{"formula": "SnWO₅", "sg": "C2, no. 5", "case": "+2% uniaxial strain along [010]", "xc": "HSE06", "computed band gap [eV]": 3.84}
{"formula": "Cu₈Ge", "sg": "I4/mmm, no. 139", "case": "at 20 GPa", "xc": "MVS", "computed band gap [eV]": 0.00}
{"formula": "Cd₂Mg₃S₃Se₂", "sg": "Imm2, no. 44", "case": "+1.6% biaxial strain in the (010) plane", "xc": "HSE06", "computed band gap [eV]": 2.85}
{"formula": "Li₂TeCl₆", "sg": "P-31m, no. 162", "case": "+4.5% uniaxial strain along [1-100]", "xc": "r2SCAN+D3(BJ)", "computed band gap [eV]": 2.83}
{"formula": "rock-salt yttrium(III) nitride", "case": "-1% biaxial strain in the (111) plane", "xc": "GW (G0W0 from r2SCAN)", "computed band gap [eV]": 0.75, "experiment": "unstrained YN (Fm-3m): band gap = 1.5 eV"}
{"formula": "Zn₆Te₅O", "sg": "I222, no. 23", "xc": "HLE17", "computed band gap [eV]": 0.15}
{"formula": "In₂BiS", "sg": "P4/mmm, no. 123", "xc": "r2SCAN+SOC", "computed band gap [eV]": 0.00}
{"formula": "InAt", "sg": "Fm-3m, no. 225", "xc": "HSE06", "computed band gap [eV]": 1.29}
{"formula": "C₁₆H₈Br₂As₂O₂", "sg": "P2₁/c, no. 14", "xc": "HISS", "remark": "doubtful: the cells may differ in a second way, such as a distortion that only some of them made, so their differences needn't come from the stated change", "computed band gap [eV]": 1.32}
{"formula": "Fe2PtNi4", "sg": "Imm2", "xc": "HISS", "computed band gap [eV]": 0.00}
{"formula": "ordered Zr₀.₇₅Ti₀.₂₅Se₂", "sg": "Cmmm, no. 65", "case": "+3% uniaxial strain along [010], other dimensions held", "xc": "r2SCAN", "computed band gap [eV]": 0.22}
{"formula": "PtS₂Cl₆", "sg": "P-1, no. 2", "case": "at 1 GPa", "xc": "r2SCAN+D3(BJ)", "computed band gap [eV]": 2.03}